NiFe2O4 (Imma), (001) surface / r2SCAN+U (remark: may be polar) / surface energy γ 1.28 J m-2
Au3CuCs4Ge4S16 (No. 65), (001) slab / DFT-r2SCAN / surface energy γ 0.14 J m-2